Calculated properties

HfSnO4 (P4/mmm), at 4 GPa; GW (G0W0 from LDA); calculated band gap 2.3 eV
monoclinic Pt2CuAl5 (Pm), (010)-plane biaxial strain: +1.5%; DFT-PBE; calculated band gap 0.0 eV